| Compound | Symmetry | System | Theory | DOS within ~0.4 eV of EF [states/eV per atom] |
|---|---|---|---|---|
| MnFe | P-6m2 | Mo substituting for Fe, 1 in 18 | AM05 | 1.230 |